crystal  system  method  remark  initial-state oxygen 1s core-electron binding energy minus its mean value in the film without defects [eV]  initial-state chemical shift of the O 1s XPS binding energy from the same atom's defect-free value [eV]
a-InGaZnO4 model prepared by cooling at 3 K/ps  O atom (bonded to 2 In and 1 Ga; 2.77 Å from the defect) at an O vacancy holding one H (charge +1; as H on metal; the missing O was bonded to 2 In and 1 Ga; nearest metals Ga at 1.8 Å, In at 2.0 Å, In at 2.4 Å, Zn at 3.2 Å and Zn at 3.3 Å)  r2SCAN  not checked against measurements; a learned potential made the glass; without the cell's charged background, about 0.2 eV higher per unit of positive charge; with the core hole its sign may differ  0.16  0.12